Simulation summary

r²SCAN+U predicts that CrO(PO4) in Pnma has a high-frequency edge of the phonon DOS of 1181 cm-1, a highest zone-centre LO frequency of 1175 cm-1, a first moment of the normalized phonon density of states of 505 cm-1, a ΘD from the first moment of the phonon DOS of 969 K, a largest phonon DOS gap of 280 cm-1 and a ZPVE of 94.0 meV atom⁻¹. DFT (r2SCAN) gives Cl1 O3 Se1 Sm1 in #62 a static dielectric constant of 8.5.